Task: estimate the r2SCAN+rVV10 result for a (0 1 0) slab of huanzalaite (MgWO4).
Answer: surface energy 0.85 J/m2

Task: estimate the r2SCAN result for Li2SnGeS4(1 0 1) in I-42m, tetragonal (remark: may be polar).
Answer: surface energy 0.64 J/m2

Q: What does r2SCAN give for Ca3Mg2Ni13(01-12) in R-3m, rhombohedral?
A: The surface energy is 1.54 J/m2.

Task: estimate the r2SCAN result for MnNi5(1 3 1) in Cmmm, orthorhombic.
Answer: surface energy 2.15 J/m2

Task: estimate the r2SCAN+rVV10 result for the (312) surface of Zn5TeSe4 in I-4.
Answer: surface energy 0.52 J/m2

Task: estimate the r2SCAN result for wurtzite-derived Zn3MoN4(1 2 0).
Answer: surface energy 1.06 J/m2

Q: What does r2SCAN give for the (-221) surface of MnFe4Ga in P-1?
A: The surface energy is 2.05 J/m2.

Task: estimate the PBEsol result for the (21-31) surface of Sc3AlO6 in R-3.
Answer: surface energy 1.42 J/m2

Task: estimate the r2SCAN result for NbAu(0 0 1) in Cmme, orthorhombic.
Answer: surface energy 1.08 J/m2

Task: estimate the r2SCAN result for Ti6CN(11-21) in P-31c, trigonal.
Answer: surface energy 2.36 J/m2

Q: What does r2SCAN give for Na3BrCl2(10-11) in P-3m1, trigonal?
A: The surface energy is 0.28 J/m2.

Task: estimate the PBEsol result for HfZr2Rh3(10-10) in P-3m1, trigonal.
Answer: surface energy 1.84 J/m2